First-principles data

- slab model of the orthorhombic Pca21 Hf0.5Zr0.5O2 (101) surface (free-standing, 12 cation layers), polar direction c, Hf/Zr/Hf/Zr plane sequence, per 37 Å² cell the positive face gains 1 F⁻ and the negative face has as many O replaced with F: r2SCAN+rVV10 (remark: not checked against measurements) Δd_1,2/d_bulk (cation layers counted from the positive-polarization face) -8.4 %, Δd_2,3/d_bulk (cation layers counted from the positive-polarization face) 0.5 %, Δd_3,4/d_bulk (cation layers counted from the positive-polarization face) 0.4 %, Δd_4,5/d_bulk (cation layers counted from the positive-polarization face) -0.3 %, Δd_5,6/d_bulk (cation layers counted from the positive-polarization face) -0.5 %, Δd_6,7/d_bulk (cation layers counted from the positive-polarization face) 0.0 %
- electron-impact fragmentation of ReO(OH) gas into the cation Re(OH)⁺ and the atomic anion O⁻: CCSD(T)//ωB97X-D3(BJ) (remark: not checked against measurements; some of this molecule's thresholds have a large triples correction) thermochemical threshold at 0 K 13.07 eV
- amorphous In-Zn oxide (In:Zn = 1:1), In atom (neighbours O at 2.07, 2.10, 2.13, 2.18 and 2.29 Å; nearest metal In at 3.13 Å; 2.34 Å from the defect) at an O vacancy (charge +2; the missing O was bonded to 4 In; nearest metals In at 1.8 Å, In at 2.3 Å, In at 2.7 Å, In at 2.7 Å and In at 3.4 Å): r2SCAN (remark: such values missed their lab check, which had only other elements; a learned potential made the glass; the structure isn't a minimum in HSE06; includes a lasting rearrangement of the glass) C_Q(¹¹⁵In) -176 MHz, η_Q 0.53
- gas-phase reaction SiH3OCH(CH3)2 → CH3C(CH3)O + SiH4: PBE0-D3(BJ) (remark: the same calculation in ωB97M-V missed its lab check on main-group barriers) activation enthalpy of an individual reaction step at 298 K 265.9 kJ/mol, one-step entropy of activation (298 K, 1 bar) -17 J/(mol K)
- hydrogen interstitial defect in amorphous In-Ga-Zn oxide of metal composition In:Ga:Zn = 2:1:2, structure 6, 161 atoms per cell, E_F = E_C, μ = ½E(H2): HSE06 (remark: a learned potential made the glass; the activation energy is too high, to judge by measurements) formation plus migration energy for long-range diffusion, from the lowest-energy site, charge state +1 0.25 eV
- amorphous HfO2 on amorphous SiO2, O atom (bonded to 1 H at 0.97 Å, 1 Si at 1.71 Å and 1 Hf at 2.21 Å; bonded to the added H; 0.9 Å into the amorphous SiO2 from the interface) at interstitial H (charge +1; 1.7 Å into the amorphous SiO2 from the interface) in a stack: HSE06 ΔSCF (remark: atoms' shifts narrowly missed their lab check; one small model of the interface; includes this model's interface dipole) O 1s CLS vs. mean BE inside defect-free a-HfO2 3.52 eV
- bond scission in a free Ga(NCO)3 molecule to form Ga(NCO)2 and NCO: r2SCAN-D4//ωB97X-D3(BJ) (remark: not checked against measurements) bond cleavage energy at 0 K 4.01 eV
- gaseous SnCl(NMe2)2, name: chlorobis(dimethylamido)tin: ωB97M-V without VV10//ωB97X-D3(BJ) molecular dipole moment 3.27 D
- adsorbed TiCl4 on an unsupported WSe2 monolayer, intact molecule, surface coverage 0.66 nm^-2: r2SCAN+rVV10 shortest non-bonded adsorbate Ti to surface Se distance 3.97 Å, largest adsorption-induced change in Ti-Cl bond length 0.004 Å
- Cu_W defect 3.1 Å beneath the Si-terminated surface of tetragonal WSi2(112): r2SCAN+rVV10 on rescaled rev-vdW-DF2 geometries (remark: the same calculation in rev-vdW-DF2 missed its lab check on pure metals) formation energy of substitutional Cu on the W site (referenced to the elemental solids) 2.11 eV, energy of the impurity at this site relative to the same kind of site 5.1 Å deep (negative means more stable here) -0.51 eV
- initially clean monoclinic HfO2(-111) with 6.9 HCl per nm² adsorbed, in-plane supercell area: 1.31 nm2: r2SCAN+rVV10 (remark: a rebuilt layer, which a real surface needn't reach) avg. Bader partial charge prior to modification, surface Hf binding 1 added Cl 2.69 e, avg. Bader partial charge, surface Hf carrying 1 added Cl, after modification 2.69 e, mean interatomic distance, prior to modification, along the Hf–O back bonds that stay intact, for surface Hf binding 1 added Cl 2.168 Å, final mean length of surviving Hf–O back bonds at surface Hf coordinated by 1 added Cl 2.130 Å
- SiGe (F-43m) with Sb replacing 3.12% of the Si atoms (7.3×10²⁰ cm⁻³), ordered alloy, neutral dopants in a periodic supercell, undoped r2SCAN lattice parameters, without SOC: LAK on r2SCAN geometries (remark: not checked against measurements) number of free electrons donated by each dopant atom 1